Simulation summary

formula; space group; functional; bulk modulus [GPa]
ZrHf3CN3; Pmm2; PET-OMAD-S (machine-learned potential); 248
TaRuCu4; F-43m; r2SCAN; 222
BaZnGa3; I-4m2; HSE06; 50
TlKS5; Cm; MACE-MPA-0 (machine-learned potential); 7
NbSc2LiO6; R3; PBEsol; 111
LiZnPO4; I-4; MACE-MPA-0 (machine-learned potential); 63
CdPt2Ba; R-3m; PBEsol; 61
MgTiRhTl; F-43m; PBEsol; 128
HfSnS4; C2/m; rev-vdW-DF2; 39
Sc4Bi2AsTe; Cmmm; PBEsol; 72
Hg3CdS2Se2; Cmm2; Stillinger-Weber (force field); 59
Hf2TiTaN; P4/mmm; r2SCAN; 179
W2Mo2SeS7; P1; rVV10; 57
RuCuAl2; Fm-3m; HSE06; 173
Cd2HgZn2Te5; R3m; PBEsol; 44
ordered InTe0.5Se0.5; P-6m2; PET-OMAD-S+D3(BJ) (machine-learned potential); 31
LaSr2Ba; P4/mmm; r2SCAN; 14
Al3Pd2Co; P-3m1; PBEsol; 176
HfRb2Br6; Fm-3m; PBEsol; 12
Ti6Hf3CN2; C2/m; PET-OMat-S (machine-learned potential); 134
SrPtWO6; P312; PBEsol; 100
CuAgAl2C2O2Cl8; P1; HSE06+D3(BJ); 10
Pb3SnCGe3; P3m1; PBEsol; 51
Cd4Mg3S5Se2; R3m; PBEsol; 56